Simulation summary

compound	symmetry	case	method	remark	result
Al2SeS	P63mc	two-dimensional (2D) nanosheet, 3 layers	PBEsol+D3(BJ)	-	harmonic average of the effective mass of holes over crystal directions 4.675 m₀
Sb6SSe4Te4	Cm	two-dimensional (2D) nanosheet, 1 layer	r²SCAN+D3(BJ)	doubtful	harmonic average of the effective mass of holes over crystal directions 0.265 m₀
Mg2GeO2Se2	Cm	-	DFT-LDA	doubtful: the gap is so narrow that the bands may be inverted	harmonic average of the effective mass of holes over crystal directions 1.075 m₀
Cu6BrCl5	P31m	-	GFN1-xTB (tight binding)	-	harmonic average of the effective mass of holes over crystal directions 2.606 m₀; Voigt–Reuss–Hill shear modulus 12.26 GPa; Hill Young's modulus E_H 34.37 GPa; maximum phonon frequency at Γ (simulation cell) 252.4 cm⁻¹; ΔH_mix relative to CuCl (P63mc) and CuBr (P63mc) -2.463 meV per atom; Hill-averaged Poisson ratio 0.401
Li4Zn4As3P	P-43m	-	PBE+D3(BJ)	-	harmonic average of the effective mass of holes over crystal directions 0.157 m₀
SnSi7Ge8	F-43m	-	RPBE	-	harmonic average of the effective mass of holes over crystal directions 0.155 m₀
Y2ScAlN4	P2/m	-	revPBE	-	harmonic average of the effective mass of holes over crystal directions 0.367 m₀
AlInGa2S6	R3	-	DFT (PBE)	-	harmonic average of the effective mass of holes over crystal directions 0.652 m₀; ΔH_mix relative to InGaS3 (R3c) and AlGaS3 (R3c) 1.504 meV per atom
In3Al2As4P	P1	-	PBEsol+D3(BJ)	-	harmonic average of the effective mass of holes over crystal directions 0.112 m₀
Mg3S2Te	P31m	-	PBE+D3(BJ)	doubtful	harmonic average of the effective mass of holes over crystal directions 0.627 m₀
MgZnSnGeO6	R3	-	r2SCAN meta-GGA	-	harmonic average of the effective mass of holes over crystal directions 2.417 m₀; maximum phonon frequency at Γ (simulation cell) 667.6 cm⁻¹; ΔH_mix relative to MgZnSn2O6 (R3) and MgZnGe2O6 (R3) 8.892 meV per atom
Li2BrCl	P4/mmm	-	r2SCAN meta-GGA	doubtful	harmonic average of the effective mass of holes over crystal directions 1.177 m₀